First-principles data

Task: estimate the r2SCAN with HSE06 band edges result for F on Ge's site in diamond-cubic Ge in Fd-3m (remark: a further charge may be stable; this method missed its lab check).
Answer: maximum stable charge state, q_max 0.00 e

Q: What does HSE give for S on C's site in 3C-SiC in F-43m (remark: a further charge may be stable)?
A: The maximum stable charge state, q_max is 2 e and the minimum stable charge state is 0.00 e.

Q: What does HSE give for Er on Zr's site in HfZrO4 in P-1 (an ordered alloy) (remark: not checked against measurements)?
A: The maximum stable charge state, q_max is 1 e and the minimum stable charge state is -1 e.

Task: estimate the r2SCAN+rVV10 with HSE06 band edges result for Si on Se's site in cristobalite-like GeSe2 in I-42d (remark: a further charge may be stable).
Answer: maximum stable charge state, q_max 2 e and minimum stable charge state -2 e

Task: estimate the DD-RSH-CAM result for chromium substituting for zinc (Cr_{Zn}) in ZnInGaO₄ (indium gallium zinc oxide) in R3m (remark: a charge may not be stable; the carriers may be the host's own; a further charge may be stable; this method missed its lab check).
Answer: maximum stable charge state, q_max 4 e

Task: estimate the r2SCAN+rVV10 with HSE06 band edges result for palladium substituting for molybdenum (Pd_{Mo}) in 2H-molybdenum disulfide in P6₃/mmc.
Answer: maximum stable charge state, q_max 1 e

Q: What does r2SCAN with HSE06 band edges give for arsenic substituting for barium (As_{Ba}) in tetragonal barium titanate (remark: the perfect host is probably unstable at 0 K; a charge may not be stable; the carriers may be the host's own; a further charge may be stable)?
A: The maximum stable charge state, q_max is 3 e.

Task: estimate the DD-RSH-CAM result for lead substituting for gallium (Pb_{Ga}) in monoclinic gallium oxide (4i Wyckoff site, 6 O neighbours, mean distance 2.00 Å) (remark: a further charge may be stable; this method missed its lab check).
Answer: maximum stable charge state, q_max 1 e and minimum stable charge state -1 e

Q: What does HSE give for interstitial Zn in zinc-blende GaP in F-43m (remark: a lower state may be missing; a further charge may be stable; this method missed its lab check)?
A: The maximum stable charge state, q_max is 2 e.

Task: estimate the DD-RSH-CAM result for zinc substituting for scandium (Zn_{Sc}) in ordered Sc₀.₁₂₅Al₀.₈₇₅N in Cm (atomically ordered alloy) (remark: a further charge may be stable; this method missed its lab check).
Answer: maximum stable charge state, q_max 0.00 e and minimum stable charge state -1 e

Q: What does HSE give for Mo on Pb's site in Pb2ZrTiO6 in R3m (on the 3a site with 9 O neighbours at a mean 2.77 Å) (remark: a lower state may be missing; a further charge may be stable)?
A: The maximum stable charge state, q_max is 4 e.

Task: estimate the DD-RSH-CAM result for oxygen substituting for nitrogen (O_{N}) in ordered Ga₀.₁₂₅Al₀.₈₇₅N in Cm (ordered alloy, 4b site with 3 Al and 1 Ga nearest neighbors at an average distance of 1.90 Å) (remark: a lower state may be missing; this method missed its lab check).
Answer: maximum stable charge state, q_max 1 e and minimum stable charge state -1 e

Task: estimate the DD-RSH-CAM result for boron substituting for selenium (B_{Se}) in cubic zinc selenide.
Answer: maximum stable charge state, q_max 1 e and minimum stable charge state -2 e

Task: estimate the DD-RSH-CAM result for an interstitial chromium atom (Crᵢ) in wurtzite cadmium selenide (remark: a lower state may be missing; a further charge may be stable; this method missed its lab check).
Answer: maximum stable charge state, q_max 2 e and minimum stable charge state 0.00 e

Task: estimate the dielectric-dependent range-separated hybrid r2SCAN result for Be on In's site in free-standing monolayer InSe.
Answer: highest thermodynamically stable charge state 1 e and lowest stable charge state -1 e

Q: What does r2SCAN with HSE06 band edges give for nickel substituting for cadmium (Ni_{Cd}) in zinc blende cadmium sulfide in F4̄3m (remark: a further charge may be stable; this method missed its lab check)?
A: The maximum stable charge state, q_max is 1 e and the minimum stable charge state is 0.00 e.

Q: What does r2SCAN with HSE06 band edges give for zinc substituting for tantalum (Zn_{Ta}) in B-tantalum pentoxide (remark: a lower state may be missing; the carriers may be the host's own; a charge may not be stable)?
A: The maximum stable charge state, q_max is 3 e.

Q: What does r2SCAN with HSE06 band edges give for copper at a substitutional site (Cu_{C}) in diamond (carbon) (remark: a charge may not be stable; this method missed its lab check)?
A: The maximum stable charge state, q_max is 2 e.

Q: What does DD-RSH-CAM give for manganese substituting for indium (Mn_{In}) in bixbyite indium oxide in Ia3̄ (Wyckoff position 24d, coordinated by 6 O at an average distance of 2.19 Å) (remark: a further charge may be stable; the carriers may be the host's own; a charge may not be stable; this method missed its lab check)?
A: The maximum stable charge state, q_max is 4 e.

Q: What does r2SCAN with HSE06 band edges give for Ag on Sn's site in Zn2SnO4 in P4122?
A: The maximum stable charge state, q_max is 1 e and the minimum stable charge state is -2 e.

Q: What does DD-RSH-CAM give for interstitial Zn in cubic Y2O3 in Ia-3 (remark: a lower state may be missing; a further charge may be stable; this method missed its lab check)?
A: The maximum stable charge state, q_max is 2 e.

Q: What does r2SCAN with HSE06 band edges give for rhenium substituting for aluminum (Re_{Al}) in alpha-alumina (remark: the carriers may be the host's own; a charge may not be stable)?
A: The maximum stable charge state, q_max is 4 e.

Q: What does HSE give for an interstitial hydrogen atom (Hᵢ) in tetragonal tin monoxide (remark: a further charge may be stable; this method missed its lab check)?
A: The maximum stable charge state, q_max is 1 e and the minimum stable charge state is 0.00 e.

Q: What does HSE give for phosphorus substituting for aluminum (P_{Al}) in YAG (YAG) in Ia3̄d (Wyckoff position 24d, coordinated by 4 O at an average distance of 1.77 Å) (remark: a further charge may be stable)?
A: The maximum stable charge state, q_max is 2 e and the minimum stable charge state is 0.00 e.

Task: estimate the DD-RSH-CAM result for zinc substituting for tin (Zn_{Sn}) in rutile tin dioxide.
Answer: maximum stable charge state, q_max 2 e and minimum stable charge state -2 e

Task: estimate the r2SCAN with HSE06 band edges result for tin substituting for tantalum (Sn_{Ta}) in Ta₃N₅ (tantalum(V) nitride) in Cmcm (8f site, 6-fold N coordination, ⟨d⟩ = 2.09 Å) (remark: this method missed its lab check).
Answer: maximum stable charge state, q_max 3 e and minimum stable charge state -1 e

Task: estimate the DD-RSH-CAM result for platinum substituting for germanium (Pt_{Ge}) in ordered Ge₀.₂₅Si₀.₇₅ in P4̄m2 (atomically ordered alloy) (remark: this method missed its lab check).
Answer: maximum stable charge state, q_max 1 e

Q: What does HSE give for an interstitial arsenic atom (Asᵢ) in wurtzite zinc oxide in P6₃mc (remark: a lower state may be missing; a further charge may be stable; this method missed its lab check)?
A: The maximum stable charge state, q_max is 3 e and the minimum stable charge state is 0.00 e.

Q: What does HSE give for tantalum substituting for boron (Ta_{B}) in zinc blende boron phosphide?
A: The maximum stable charge state, q_max is 2 e and the minimum stable charge state is 0.00 e.

Q: What does HSE give for Cr on Zr's site in ZrO2 in Pca21 (remark: this method missed its lab check)?
A: The maximum stable charge state, q_max is 2 e and the minimum stable charge state is -2 e.

Q: What does DD-RSH-CAM give for Bi on Te's site in 2H-MoTe2 in P63/mmc (remark: this method missed its lab check)?
A: The maximum stable charge state, q_max is 0.00 e and the minimum stable charge state is -1 e.

Q: What does DD-RSH-CAM give for aluminum substituting for silicon (Al_{Si}) in Si₂ON₂ (disilicon dinitride oxide) in Cmc2₁ (remark: a lower state may be missing; a further charge may be stable; this method missed its lab check)?
A: The maximum stable charge state, q_max is 1 e and the minimum stable charge state is -1 e.